r2SCAN+D4 predicts that the (10$\bar{1}$7) Bi$_{4}$Te$_{3}$S$_{3}$ surface (R3m) has a γ$_{surf}$ of 0.5 J/m2. GGA-PBEsol gives BaLaO (P4/nmm) a density ρ of 4.42 g cm⁻³, a formation energy with respect to competing phases of 111 meV/atom and a DOS at E$_{F}$ of 0.77 per eV per atom.